First-principles data

rhombohedral GaInZnO$_4$ [R3m], W atom occupying a Zn lattice site, ordered approximant, 1e20 defects/cc, each with charge +4, excl. free-carrier scattering, directional avg. by PBEsol (partly with r2SCAN force constants) + T-matrix and Boltzmann transport (remark: the same calculation in r2SCAN missed its lab check on dopants that give free carriers; the defect's scattering is probably a little low; the real, disordered material conducts heat much less well; probably a little high, from the phonon mesh) => reduction of the lattice thermal conductivity at 300 K 39 %, added thermal resistivity at 300 K 27 m K/kW